First-principles data

1. CuF6Fe in P21/c, no. 14: r2SCAN+U ΔH_f -2.15 eV per atom
2. Co4O8Zn in F-43m, no. 216: r²SCAN ΔH_f -1.27 eV per atom
3. FeHfO6Ta in P-421m, no. 113: PBE ΔH_f -2.57 eV per atom
4. Mg3Tm in P63/mmc, no. 194: r²SCAN calculated density 4.14 g/cm³, signed distance to the hull of all other phases (positive above) 10 meV per atom, density of states at the Fermi level 0.81 per eV per atom